According to r2SCAN, ordered In$_{0.5}$Al$_{0.5}$Se (C2/c) has a bulk modulus of 20 GPa. At the r2SCAN level, RuPt (P4/nmm) shows a bulk modulus of 298 GPa. According to PET-OMat-S (machine-learned potential), CoNiZn$_2$ (P4/mmm) has a bulk modulus of 152 GPa. At the PBEsol level, Sr$_4$N$_2$HCl (R-3m) shows a bulk modulus of 48 GPa. At the HSE03 level, HfTi$_3$CN$_3$ (Pm-3m) shows a bulk modulus of 292 GPa. According to PET-MAD-S 1.6 (machine-learned potential), SrPb2Te3 (P-3m1) has a bulk modulus of 38 GPa. At the PET-MAD-S 1.6 (machine-learned potential) level, SrCaRh4Sn4 (Cmmm) shows a bulk modulus of 77 GPa. According to rVV10, Mo$_3$SSe$_4$Te (Cm) has a bulk modulus of 47 GPa. According to PBEsol, Nb$_2$NiPt$_3$ (C2) has a bulk modulus of 260 GPa. According to GFN1-xTB (tight binding), ZnGa$_2$O$_4$ (zinc gallium oxide) (Imma) has a bulk modulus of 101 GPa. As measured, ZnGa2O4 (spinel, Fd-3m) has a bulk modulus of 233 GPa. According to PET-OMat-S (machine-learned potential), ordered Cd$_{0.75}$Mg$_{0.25}$S$_{0.5}$Se$_{0.5}$ (R3m) has a bulk modulus of 49 GPa. At the PET-OMAD-S (machine-learned potential) level, InGaAlN$_3$ (P3m1) shows a bulk modulus of 163 GPa. According to SevenNet-l3i5 (machine-learned potential), KNaTe (P-62m) has a bulk modulus of 19 GPa. According to PET-OMAD-S (machine-learned potential), Mo6SnGe (Pm-3) has a bulk modulus of 229 GPa. At the HSE06+D3(BJ) level, Hf$_2$ZrSe$_2$Te$_4$ (P3m1) shows a bulk modulus of 37 GPa. At the PET-MAD-S 1.6 (machine-learned potential) level, K2CdHgSb2 (P-6m2) shows a bulk modulus of 25 GPa. At the PBEsol level, YSc$_4$AlN$_6$ (P-3m1) shows a bulk modulus of 208 GPa. At the PBEsol level, Nb$_6$SnIr (Pm-3) shows a bulk modulus of 205 GPa. According to PBEsol, NiMoF$_6$ (R-3) has a bulk modulus of 32 GPa. At the PET-OMat-S (machine-learned potential) level, MoMn$_5$ (C2/m) shows a bulk modulus of 149 GPa. According to AM05, Ag$_3$VTe$_4$ (P-43m) has a bulk modulus of 21 GPa. According to PBEsol, Sr2La2Ag2Se3S3 (Cm) has a bulk modulus of 50 GPa. At the PBEsol level, Rb$_2$MgI$_4$ (I4/mmm) shows a bulk modulus of 14 GPa. At the r2SCAN level, MnSnAl (P42/mmc) (remark: doubtful) shows a bulk modulus of 75 GPa.